{"formula": "C49 HfSi₂", "case": "compare: mixture", "xc": "BEEF-vdW", "formation energy in BEEF-vdW [eV per atom]": -0.529, "spread of the formation energy over BEEF-vdW's ensemble [eV per atom]": 0.197, "spread of the energy above the mixture of its competing phases [meV per atom]": 72, "share of the ensemble in which it lies below the mixture of its competing phases [%]": 52}
{"formula": "FeAl2O4", "sg": "Fd-3m", "case": "compare: mixture", "xc": "BEEF-vdW", "formation energy in BEEF-vdW [eV per atom]": -2.436, "spread of the formation energy over BEEF-vdW's ensemble [eV per atom]": 0.345, "spread of the energy above the mixture of its competing phases [meV per atom]": 21, "share of the ensemble in which it lies below the mixture of its competing phases [%]": 1, "lab value": "formation enthalpy -470 kcal/mol, or -2.91 eV/atom (298 K)"}